## Na2LiCa6N3Se3 (space group C2/m)
HSE06 hybrid DFT results
remark: doubtful: it includes the strain energy of another functional's geometry
energy of mixing ΔE_mix (reference states: LiCa2NSe and NaCa2NSe, both in space group P4/mmm): -1.615 meV/atom